Simulation summary

Compound & Case & Functional & Remark & Mean F-Hf ICOHP (added F bonded to 2 Hf) [eV] & Mean F-Hf bond order ICOBI (added F bonded to 2 Hf) \\
\hline
fluorine-modified amorphous HfO$_2$ (bare starting surface, 2.5 substitutions/nm², each replacing one O with 2 F) & surface area of 1.20 nm² per cell & r²SCAN+rVV10 & a rebuilt layer, which a real surface needn't reach; from a provisional projection; one patch of a glass that a learned potential made & -3.73 & 0.39 \\